Calculated properties

one Nb atom on suspended single-layer 1T-HfS2 with a closest-spaced pair of V_S, one per face
functional: r2SCAN+rVV10
remark: not checked against measurements
trans-sheet penetration energy barrier measured from the as-landed position: 2.12 eV

reactant complex of the gas-phase ligand exchange Mo((CH3)3CN)2Cl2 + BH3 → MoH((CH3)3CN)2Cl + BH2Cl, multiplicity: singlet
functional: ωB97X-D3(BJ)
entropy minus the summed entropies of the isolated reactants, all at 1 bar and 298 K: -168.5 J/(mol K)
molybdenum–boron interatomic distance for the additional bond joining the reactants: 2.50 angstrom
Mo-B Mayer bond order (extra bond between the reactants): 0.16
nitrogen–boron interatomic distance for the additional bond joining the reactants: 1.58 angstrom
N-B Mayer bond order (extra bond between the reactants): 0.65
sum of Hirshfeld charges on the atoms of the first reactant: 0.31 e